Simulation summary

According to PBEsol on r2SCAN+rVV10 geometries, an unsupported ultrathin film of rutile-phase SnO2 (P42/mnm) consisting of 6 cation planes parallel to (110) (2×1, no adsorbates, 2 Ga_Sn + 1 V_O / 43 Å², dopants mid-film) (remark: not checked against measurements) has a solution energy (taking up β-Ga2O3 and giving off rutile SnO2) of 0.775 eV per Ga and an absolute difference in vacuum-level step between the doped and undoped films of 0.05 eV.